{"compound": "GaAl3P4S12Se4", "space_group": "P1", "method": "DFT-LDA", "computed minimum direct band gap [eV]": 2.051}
{"compound": "CaMg5As4", "space_group": "P-3m1", "method": "r2SCAN meta-GGA", "computed minimum direct band gap [eV]": 1.913}